First-principles data

Q: What does r²SCAN+rVV10, for the best-conducting or the mean polarisation give for NdScTe6 in #59?
A: The energy ħω_pl of the lowest plasma resonance (highest-conductivity or mean polarisation) is 16.41 eV.

Task: estimate the a photodiode's simulation (drift-diffusion, with HSE06's gap and AMSET on r²SCAN's bands) result for β-LiGaO2 (wavelength: 193, thickness: 1200, diameter: 40, bias: 3, gap: HSE06, bands: semilocal).
Answer: PD bandwidth 18.79 GHz, quantum efficiency at a wavelength of 193 nm 100 %, efficiency-bandwidth product 18.79 GHz and saturation current density J_sat 1530.1 A/cm²

Task: estimate the HSE06 hybrid DFT result for Ag2CuSbS4 in #121.
Answer: total magnetic moment per atom 0.00 Bohr magnetons per atom

Q: What does r²SCAN+rVV10 give for SbAsTe3 in R3m?
A: The volumetric mass density is 6.31 g/cm³, the energy relative to competing phases is 15 meV per atom and the E_coh per atom is 2.73 eV/atom.

Q: What does G0W0 from r²SCAN give for AgIn in #221?
A: The excited-electron lifetime at 2 eV from one-shot GW is 14.1 fs, the G0W0 electron inelastic mean free path at 2 eV is 22.5 nm, the G0W0 electron inelastic mean free path at 5 eV is 4.7 nm, the inelastic lifetime τ of 2 eV holes in the G0W0 approximation is 12.6 fs and the hole IMFP at 2 eV (G0W0) is 15.6 nm.

Task: estimate the r2SCAN meta-GGA result for Ti3Cu in #223.
Answer: volumetric mass density 5.58 g/cm³, energy relative to competing phases 37 meV per atom, E_coh per atom 4.54 eV/atom and DOS at the Fermi level 1.10 per eV per atom

Task: estimate the r2SCAN meta-GGA result for the (001) surface of CaBi2O4 in P1.
Answer: surface energy 0.06 J/m^2

Q: What does HSE06 hybrid DFT give for CuGeSiAs3 in #9?
A: The computed direct gap Eg^dir is 0.63 eV, the computed energy gap including spin-orbit interaction is 0.45 eV, the volumetric mass density is 5.04 g/cm³ and the energy relative to competing phases is 3 meV per atom.

Task: estimate the r2SCAN meta-GGA result for Ti3MoN4 in P63/mmc.
Answer: volumetric mass density 6.35 g/cm³, energy relative to competing phases 69 meV per atom, E_coh per atom 6.37 eV/atom and DOS at the Fermi level 0.54 per eV per atom

Q: What does Boltzmann equation in r²SCAN give for Y2Pt2O7 in #227 (temperature: 300)?
A: The BTE-calculated mean phonon thermal conductivity κph at 300 K using the r²SCAN functional is 20.52 W/(m·K), the lattice thermal conductivity along the least conductive direction at 300 K (BTE, r2SCAN) is 20.52 W/(m·K), the κL anisotropy (max/min) at 300 K from the r²SCAN phonon BTE is 1.00, the r2SCAN BTE mode-averaged phonon linewidth normalized by frequency at 300 K is 1.36 % and the proportion of κL due to wave-like phonon tunnelling at 300 K (Boltzmann equation, r2SCAN) is 2.36 %.

Q: What does r2SCAN meta-GGA give for RaSn(010) in #63?
A: The surface energy is 0.27 J/m^2.

Task: estimate the r2SCAN meta-GGA result for BaRh3Ga2 in #191.
Answer: electrical resistivity at 300 K 12.9 μΩ cm